Calculated properties

1. isolated slab with 12 metal-atom layers built from bulk ferroelectric Pca21 Hf₀.₅Zr₀.₅O₂ in the (011) orientation, 1 × (F⁻ adsorbate on the positive side, substitutional F at an O site on the negative side) per 37 Å² cell, Hf and Zr occupying alternate planes, polar along c: r²SCAN+rVV10 (remark: not checked against measurements) mean metal–ligand bond distance ⟨d⟩ in metal layer 1 numbered from the positive polar face 2.075 angstrom, mean metal–ligand bond distance ⟨d⟩ in metal layer 2 numbered from the positive polar face 2.134 angstrom, mean metal–ligand bond distance ⟨d⟩ in metal layer 3 numbered from the positive polar face 2.143 angstrom, mean metal–ligand bond distance ⟨d⟩ in metal layer 4 numbered from the positive polar face 2.140 angstrom, mean metal–ligand bond distance ⟨d⟩ in metal layer 5 numbered from the positive polar face 2.140 angstrom, mean metal–ligand bond distance ⟨d⟩ in metal layer 6 numbered from the positive polar face 2.139 angstrom
2. freestanding corundum-type Al₂O₃ (α phase, R3̄c) nanosheet with (112̄0) faces and a thickness of 6 cation layers, 2 adsorbed H₂O per face per 36 Å² surface unit cell, indices based on a 4.8 × 4.8 × 13.0 Å unit cell: r²SCAN+rVV10 (remark: not checked against measurements) mean cation–anion bond length in cation layer 1 (numbered from the surface, average of the two faces) 1.874 angstrom, mean cation–anion bond length in cation layer 2 (numbered from the surface, average of the two faces) 1.896 angstrom, mean cation–anion bond length in cation layer 3 (numbered from the surface, average of the two faces) 1.899 angstrom
3. isolated slab with 6 metal-atom layers built from bulk antipolar Pbca HfO₂ in the (100) orientation, clean (1×2) slab, indexed to a 10.0 Å × 5.2 Å × 5.0 Å cell: r²SCAN+rVV10 (remark: not checked against measurements) mean cation–anion bond length in cation layer 1 (numbered from the surface, average of the two faces) 2.050 angstrom, mean cation–anion bond length in cation layer 2 (numbered from the surface, average of the two faces) 2.128 angstrom, mean cation–anion bond length in cation layer 3 (numbered from the surface, average of the two faces) 2.133 angstrom
4. substrate-free ZrO₂ film 6 cation layers thick, cut parallel to the (001) plane of the monoclinic P21/c crystal, 2 O replaced by 2 F apiece on each surface per 27 Å² cell: r²SCAN+rVV10 (remark: not checked against measurements) mean cation–anion bond length in cation layer 1 (numbered from the surface, average of the two faces) 2.095 angstrom, mean cation–anion bond length in cation layer 2 (numbered from the surface, average of the two faces) 2.148 angstrom, mean cation–anion bond length in cation layer 3 (numbered from the surface, average of the two faces) 2.145 angstrom